According to AM05, triclinic Ni6V6O19Cl2 in P1, triclinic (far pair) (remark: doubtful) has a net spin moment of the cell of 10 μB and a largest spin moment on one atom of 1.456 μB.
At the DFT (PBEsol) level, Cd substituting for Mn in Sr3MnN3 in Cmcm (1 in 4) shows a net spin moment of the cell of 2.9 μB and a largest spin moment on one atom of 1.190 μB.
At the HSE06+D3(BJ) level, I(Se) (next to 1 Sn and 2 V) in monoclinic VSnS2Se2 in Cm, monoclinic (1 in 12) shows a net spin moment of the cell of 7 μB and a largest spin moment on one atom of 1.684 μB.
According to DFT (r2SCAN), Ag(i)× in cubic AgCr4AlS8 in F-43m, cubic (28-atom cell) (remark: not the ground state; doubtful: the moment doesn't fit the electron count, so bands are partly filled on this k-mesh) has a net spin moment of the cell of 24.89 μB and a largest spin moment on one atom of 3.048 μB.